First-principles data

With r²SCAN, we obtain for O₄SeSr (Cmcm) a square root of the a-axis mean-square displacement of Sr at 298 K of 0.108 angstrom, an rms displacement of Sr along the b axis at 298 K of 0.085 angstrom, a 298 K rms displacement ⟨u_c²⟩^(1/2) of strontium atoms of 0.093 angstrom, a square root of the a-axis mean-square displacement of Se at 298 K of 0.098 angstrom, an rms displacement of Se along the b axis at 298 K of 0.080 angstrom and a 298 K rms displacement ⟨u_c²⟩^(1/2) of selenium atoms of 0.093 angstrom.